Calculated properties

Q: What does DFT (PBEsol) give for Pt3Rh (space group P-6m2) (fixed Pt3Au cell)?
A: The magnetic moment is 0.15 μ_B/atom.

Q: What does DFT (r2SCAN) give for Cs2ZnF4 (space group I4/mmm) (fixed Fr2ZnF4 cell)?
A: The lowest zone-center optical phonon frequency (negative if imaginary) is 59.33 1/cm, the one-third of the trace of the high-frequency dielectric tensor is 2.349, the directionally averaged long-wavelength refractive index is 1.533 and the optical birefringence (extraordinary minus ordinary) is -0.016.

Task: estimate the DFT (PBEsol) result for TiMoPtCu (space group Pmmm).
Answer: V/N 14.1 Å³/atom

Task: estimate the DFT (r2SCAN) result for ZnTlAlSe2STe (space group P1).
Answer: mh* (harmonic average over directions) 0.321 m_0, maximum zone-centre phonon frequency ω_max of the modelled cell 410.3 1/cm and ΔE_mix vs. P1 ZnTlAlSe3Te and P1 ZnTlAlS3Te -1.795 meV/atom

Q: What does DFT (r2SCAN) give for In2BP3 (space group I-4m2) (-1% (001) biaxial strain)?
A: The computed direct gap Eg,dir is 0.603 eV.

Q: What does DFT (PBEsol) give for CePdAs (space group P6_3/mmc)?
A: The mean density of states in a window of roughly ±0.2 eV centred on EF is 2.901 states/eV per atom, the spin polarisation near the Fermi level is 86.11 % and the largest local spin magnetic moment μ_spin is 0.816 μ_B.

Q: What does DFT (PBEsol) give for SrZnSb (space group P6_3/mmc)?
A: The lowest zone-center optical phonon frequency (negative if imaginary) is -51.06 1/cm.

Q: What does SevenNet-l3i5 (machine-learned potential) give for TaCuGe (space group P4/nmm)?
A: The K0 is 169 GPa.